- Gd6C3Cl5 (C2/m): r2SCAN mean Bader charge (Gd) 1.73 e, mean Bader charge (C) -2.16 e, mean Bader charge (Cl) -0.78 e
- MnGaTaO6 (P42nm): r2SCAN+U mean Bader charge (Mn) 2.07 e, mean Bader charge (Ga) 2.05 e, mean Bader charge (Ta) 3.06 e, mean Bader charge (O) -1.20 e
- TiSb (P213): r2SCAN mean Bader charge (Ti) 1.15 e, mean Bader charge (Sb) -1.15 e
- Y4COS2 (P2/m): r2SCAN mean Bader charge (Y) 1.78 e, mean Bader charge (C) -2.40 e, mean Bader charge (O) -1.58 e, mean Bader charge (S) -1.57 e
- rock-salt CsH: r2SCAN+rVV10 mean Bader charge (Cs) 0.76 e, mean Bader charge (H) -0.76 e
- SrTeS3 (P21/m): r2SCAN+rVV10 mean Bader charge (Sr) 1.54 e, mean Bader charge (Te) 1.29 e, mean Bader charge (S) -0.94 e
- SrCrF4 (I4/mcm): r2SCAN+U mean Bader charge (Sr) 1.73 e, mean Bader charge (Cr) 1.57 e, mean Bader charge (F) -0.83 e
- Rb4Nb2Si8O23 (P-1): r2SCAN mean Bader charge (Rb) 0.90 e, mean Bader charge (Nb) 2.92 e, mean Bader charge (Si) 3.34 e, mean Bader charge (O) -1.57 e
- CsCaMn2Br8 (P-3): r2SCAN+U+rVV10 mean Bader charge (Cs) 0.87 e, mean Bader charge (Ca) 1.56 e, mean Bader charge (Mn) 1.33 e, mean Bader charge (Br) -0.64 e
- Sr2Ti6O13 (C2/m): r2SCAN+U mean Bader charge (Sr) 1.69 e, mean Bader charge (Ti) 2.25 e, mean Bader charge (O) -1.30 e
- Ba2Al3 (Immm): r2SCAN mean Bader charge (Ba) 1.00 e, mean Bader charge (Al) -0.67 e
- K3AcBr6 (P21/c): r2SCAN+rVV10 mean Bader charge (K) 0.85 e, mean Bader charge (Ac) 2.16 e, mean Bader charge (Br) -0.79 e
- SnGeTe2 (R3m): r2SCAN+rVV10 mean Bader charge (Sn) 0.59 e, mean Bader charge (Ge) 0.41 e, mean Bader charge (Te) -0.50 e
- HgC10N2H8Br2 (Cmmm): r2SCAN+rVV10 mean Bader charge (N) -1.30 e, mean Bader charge (H) 0.10 e, mean Bader charge (Hg) 0.89 e, mean Bader charge (C) 0.21 e, mean Bader charge (Br) -0.59 e
- Mg6PdBi3 (P21/m): r2SCAN+rVV10 mean Bader charge (Mg) 1.44 e, mean Bader charge (Pd) -4.03 e, mean Bader charge (Bi) -1.53 e
- m-LaVO4: r2SCAN mean Bader charge (La) 2.28 e, mean Bader charge (V) 2.25 e, mean Bader charge (O) -1.13 e
- Sr2AgAu6Ga (C2/m): r2SCAN mean Bader charge (Sr) 1.50 e, mean Bader charge (Ag) -0.04 e, mean Bader charge (Au) -0.60 e, mean Bader charge (Ga) 0.60 e
- Li2C2 (Immm): r2SCAN mean Bader charge (Li) 0.88 e, mean Bader charge (C) -0.88 e
- Nb6WIn (Pm-3): r2SCAN mean Bader charge (Nb) 0.36 e, mean Bader charge (W) -1.23 e, mean Bader charge (In) -0.92 e
- W2As3 (C2/m): r2SCAN mean Bader charge (W) 0.78 e, mean Bader charge (As) -0.52 e
- ordered Ba0.25Sr0.25Ca0.5Te (P2/m): r2SCAN+rVV10 mean Bader charge (Ba) 1.38 e, mean Bader charge (Sr) 1.49 e, mean Bader charge (Ca) 1.49 e, mean Bader charge (Te) -1.46 e
- SnNbF6 (C2/m): r2SCAN mean Bader charge (Sn) 1.74 e, mean Bader charge (Nb) 2.74 e, mean Bader charge (F) -0.75 e
- Li4ZnTeO6 (C2): r2SCAN mean Bader charge (Li) 0.90 e, mean Bader charge (Zn) 1.34 e, mean Bader charge (Te) 3.38 e, mean Bader charge (O) -1.39 e
- Sc2Cu (Cmcm): r2SCAN mean Bader charge (Cu) -1.85 e
- MgTiRhPd (F-43m): r2SCAN mean Bader charge (Mg) 1.58 e, mean Bader charge (Ti) 1.49 e, mean Bader charge (Rh) -1.65 e, mean Bader charge (Pd) -1.43 e
- SrScAl4 (F-43m): r2SCAN mean Bader charge (Sr) 1.15 e, mean Bader charge (Sc) 1.37 e, mean Bader charge (Al) -0.63 e
- K2PaNbO6 (P4mm): r2SCAN mean Bader charge (K) 0.85 e, mean Bader charge (Pa) 2.96 e, mean Bader charge (Nb) 2.82 e, mean Bader charge (O) -1.25 e
- Sc5S7 (C2/m): r2SCAN mean Bader charge (Sc) 1.84 e, mean Bader charge (S) -1.31 e
- In2GaBi (P21/m): r2SCAN+rVV10 mean Bader charge (In) 0.16 e, mean Bader charge (Ga) -0.14 e, mean Bader charge (Bi) -0.18 e
- Sr5MgIn4 (P4/mmm): r2SCAN mean Bader charge (Sr) 1.25 e, mean Bader charge (Mg) -0.90 e, mean Bader charge (In) -1.34 e
- Na3Sc3HfO8 (R-3m): r2SCAN mean Bader charge (Na) 0.87 e, mean Bader charge (Sc) 2.07 e, mean Bader charge (Hf) 2.60 e, mean Bader charge (O) -1.43 e
- NiSbSe (P213): r2SCAN mean Bader charge (Ni) 0.08 e, mean Bader charge (Sb) 0.52 e, mean Bader charge (Se) -0.60 e